Computed values

According to DFT (PBEsol), Sn₆Co₄Y(001) surface (I4̄2m, No. 121) (d_slab = 4.6 Å) has a DOS within ~0.2 eV of EF of 0.684 states/eV per atom.
At the r2SCAN+SOC level, the (100) surface of Pd3Se2 (Cmcm) (7.1 Å film) (remark: doubtful) shows a DOS within ~0.2 eV of EF of 0.520 states/eV per atom.
At the HSE06 hybrid DFT level, InRh₂Mg (Fm3̄m, No. 225) shows a DOS within ~0.2 eV of EF of 0.263 states/eV per atom and an average Fermi velocity of 8.996 10⁵ m/s.
According to DFT (PBEsol), a (110)-oriented film of Cu₂RhHf₃ (t_film ≈ 9 Å, surface ∥ parent {110}_cubic, outermost Cu → Ag) has a DOS within ~0.2 eV of EF of 0.985 states/eV per atom.
According to r2SCAN meta-GGA, a (110) film of ScAuAg (about 7 Å thick, with Cd for the outermost Ag) has a DOS within ~0.2 eV of EF of 0.542 states/eV per atom.
At the r2SCAN meta-GGA level, In₂Hf(010) surface (Cmmm, No. 65) (d_slab = 20.2 Å) shows a DOS within ~0.2 eV of EF of 0.341 states/eV per atom.
At the SCAN+rVV10 level, Al₆Cu₂CoRu (P3m1, No. 156) shows a DOS within ~0.2 eV of EF of 0.338 states/eV per atom.
At the DFT (PBEsol) level, the (10-10) surface of Ti3Ir2NiGa3 (P-62m) (6.1 Å film) shows a DOS within ~0.2 eV of EF of 1.113 states/eV per atom.
At the vdW-DF2 level, La₅CS₄(110) surface (I4/m, No. 87) (d_slab = 19.3 Å) shows a DOS within ~0.2 eV of EF of 0.562 states/eV per atom.
According to r2SCAN meta-GGA, a (100)-oriented film of CuAg₈ (t_film ≈ 9 Å, surface ∥ parent {731}_cubic, outermost Ag → Pd) has a DOS within ~0.2 eV of EF of 0.310 states/eV per atom.
According to DFT (PBEsol), the (110) surface of TiV2Mo (Fm-3m) (4.3 Å film) has a DOS within ~0.2 eV of EF of 1.628 states/eV per atom.
According to HSE12s, Ga₂AgPtSr (P4/nmm, No. 129) has a DOS within ~0.2 eV of EF of 0.459 states/eV per atom.
At the HSEsol level, SnCo₂Zr₂(101) surface (P4/mbm, No. 127) (d_slab = 11.9 Å) shows a DOS within ~0.2 eV of EF of 0.416 states/eV per atom.
At the HSEsol level, CoGe₂(101) surface (I4/mcm, No. 140) (d_slab = 7.5 Å) shows a DOS within ~0.2 eV of EF of 0.412 states/eV per atom.
According to HSE06 hybrid DFT, a (001)-oriented film of Co₃Fe₄ (t_film ≈ 10 Å, surface ∥ parent {100}_cubic, outermost Fe → Ru) has a DOS within ~0.2 eV of EF of 0.509 states/eV per atom, a spin polarisation in the vicinity of the Fermi level of -55.69 % and a largest local magnetic moment (spin contribution) of 3.288 μB.
At the v2-sregTM level, CuAgMg₄ (I422, No. 97) shows a DOS within ~0.2 eV of EF of 0.334 states/eV per atom.